Simulation summary

crystal  symmetry  system  functional  remark  top optical phonon [cm-1]
Li₄Cl₃Br  Pm-3m, no. 221  +2.4% biaxial strain in the (001) plane  PBEsol  without LO-TO splitting  336